With GGA-PBE, we obtain for a Ge₂SeSnTe₂(11-20) slab (P3m1) (4.2 Å thick film) a ⟨d_NN⟩ of 2.729 angstrom, an extent of the slab's atomic coordinates along the surface normal of 2.177 angstrom and a shortest interatomic distance d_min of 2.596 angstrom.